First-principles data

DFT (PBEsol) gives Ti3GeN2 (space group P63/mmc) a crystallographic density D_x of 5.94 g/cm^3, a decomposition energy (negative if stable) of 7 meV atom⁻¹ and a total density of states (TDOS) at E_F of 0.43 per eV per atom.
r²SCAN+U gives a neutral Cr vacancy in GdCrTeO6 (space group P-31c) (Cr-rich) an E_f of 8.85 eV.
r²SCAN-L predicts that orthorhombic Ag₁₁Ba₃ (space group Immm) has a net spin moment of 0.00 μB/atom.
r²SCANh predicts that tetragonal GeIn₂Se (space group I4̄2d) has a formation energy from the elements of -0.36 eV atom⁻¹.